Simulation summary

Crystal  Functional  Remark  n-type Schottky barrier [eV]  p-type Schottky barrier [eV]
I4/mcm Co2B(211) on P63/mmc MoS2(0001)  r2SCAN+rVV10 with HSE06 band edges  this method failed a lab check: a barrier's change between two metals on one substrate  0.59  0.86